Within HISS, the Cl_O defect in amorphous InGaZnO₄ with a low mass density of 5.24 g cm⁻³ (remark: a learned potential made the glass; not checked against measurements) is found to have a standard deviation over sites of the Fermi level, counted upwards from the conduction band minimum, at which the ion takes two electrons and parts into a neutral O vacancy and a distant ion (charge +1) of 0.26 eV.
Within DD-PBE0, substitutional F on the O site in amorphous In-Ga-O (In:Ga = 2:1) (remark: a learned potential made the glass; not checked against measurements; the sites that gave a value needn't be typical; some of the neutral vacancies are shallow in r2SCAN, and may ionise in a larger cell) is found to have a standard deviation over sites of the Fermi level, counted upwards from the conduction band minimum, at which the ion takes two electrons and parts into a neutral O vacancy and a distant ion (charge +1) of 0.15 eV.
Within HSE06 (relaxed in HSE06), substitutional F on the O site in amorphous Ga-Zn-O (Ga:Zn = 1:5) (remark: a learned potential made the glass; not checked against measurements) is found to have a standard deviation over sites of the Fermi level, counted upwards from the conduction band minimum, at which the ion takes two electrons and parts into a neutral O vacancy and a distant ion (charge +1) of 0.20 eV.